{"compound": "BaSr₂Lu₄O₉", "space_group": "R32, no. 155", "method": "HSE", "ΔHf [eV atom⁻¹]": -3.33}
{"compound": "SrPd₂In(101̄0)", "space_group": "R3̄m, no. 166", "system": "8.0 Å thick", "method": "HSE", "remark": "doubtful", "DOS near EF (about ±0.2 eV) [states/eV per atom]": 0.281}
{"compound": "CaIrCoSi₂", "space_group": "I4̄m2, no. 119", "system": "Oᵢ⁰ defect, 25 atoms per supercell, pure elements as reference", "method": "GGA-PBEsol", "ΔEf [eV]": -1.77}
{"compound": "ordered WSe₁.₅Te₀.₅", "space_group": "P6̄m2, no. 187", "system": "V_W⁰ defect (site 3 of 3), 36-atom supercell", "method": "revTPSS", "remark": "doubtful: the moment doesn't fit the electron count, so bands are partly filled on this k-mesh", "net spin magnetisation per cell [μ_B]": 0.746, "max. atomic spin moment ms [μ_B]": 0.066}
{"compound": "NiSeS", "space_group": "P2₁3, no. 198", "system": "Pd_Ni defect, 1 out of 8", "method": "HSE", "remark": "doubtful: it includes the strain energy of another functional's geometry", "substitution energy E_sub [eV]": 0.01}
{"compound": "BaCa", "space_group": "R-3m", "system": "Y substituting for Ca, 1 in 16", "method": "r²SCAN", "lattice constant a [Å]": 4.167, "unit-cell parameter c [Å]": 20.83, "doped-site bond distance d_avg, averaged over the 12 nearest neighbours [Å]": 4.119, "volume change per atom [%]": -1.216}
{"compound": "La₂IrIn₈", "space_group": "P4/mmm, no. 123", "system": "Inᵢ⁰ defect, 33-atom supercell", "method": "HSE", "DOS near EF (about ±0.4 eV) [states/eV per atom]": 0.316}
{"compound": "Hf₅WCu₂", "space_group": "Fmmm, no. 69", "method": "GGA-PBEsol", "ρ [g/cm^3]": 13.86}
{"compound": "Ba₂IrMnO₆", "space_group": "Fm3̄m, no. 225", "system": "V_Mn⁰ defect, 40-atom supercell", "method": "GGA-PBEsol", "remark": "doubtful", "max. atomic spin moment ms [μ_B]": 2.779}
{"compound": "W₂Ru₃Co₃", "space_group": "P6̄m2, no. 187", "system": "vanadium substitutional on W (site 2 of 2), 1 out of 6", "method": "GGA-PBEsol", "DOS near EF (about ±0.4 eV) [states/eV per atom]": 1.024}
{"compound": "Al₄Zr₂C₅", "space_group": "R3̄m, no. 166", "system": "F_C defect (next to 3 Al and 3 Zr), 1 out of 20", "method": "r²SCAN+D3(BJ)", "substitution energy E_sub [eV]": -2.82}
{"compound": "CaPd₂Sb", "space_group": "Pnma, no. 62", "system": "La_Ca defect, 1 out of 8", "method": "OFR2", "DOS near EF (about ±0.4 eV) [states/eV per atom]": 0.331}